formula  space group  functional  bulk modulus B [GPa]
InAlO3  C2/m  SevenNet-0+D3(BJ) (machine-learned potential)  145
cubic ordered Al₀.₇₅Ga₀.₂₅As  #215  PET-OMat-S+D3(BJ) (machine-learned potential)  71